DFT results

r²SCAN run on (014) AlOSnTi6 surface (No. 31) finished: specific surface energy = 1.76 J/m²
r2SCAN+rVV10 run on (001) HfSe3Sn surface (No. 62) finished: specific surface energy = 0.21 J/m²